Simulation summary

CsAlSO in Imma
functional: MACE-MPA-0 (machine-learned potential)
remark: doubtful: the cell and its end members may not have kept one structure
mixing energy relative to CsAlO2 and CsAlS2 in the Fd-3m structure: -33.48 meV per atom